Calculated properties

| crystal | symmetry | functional | mean electron effective mass [electron masses] |
|---|---|---|---|
| RaBaSe2 | R-3m, no. 166 | r2SCAN meta-GGA | 0.43 |